Computed values

Within r2SCAN+rVV10, GaSF (No. 31) is found to have an electron effective mass along the a axis of 0.26 m_0, an effective mass of electrons along the crystallographic c axis of 0.48 m_0 and an electron effective mass along [010] of 0.68 m_0.

Within r2SCAN+U+rVV10, AgFeCl3 (No. 12) is found to have an effective electron mass at 22° to the [101] direction of 1.3 m_0 and an electron effective mass along [010] of 3.2 m_0.

Within r2SCAN+rVV10, NaHgPS4 (No. 82) is found to have an electron effective mass in the ab plane of 0.48 m_0 and an effective mass of electrons along the crystallographic c axis of 0.57 m_0.

Na4CdTeO6 (No. 5) was studied in r2SCAN meta-GGA, where its effective electron mass at 3° to the c direction equals 0.41 m_0 and its electron mass transverse to that direction equals 0.38 m_0.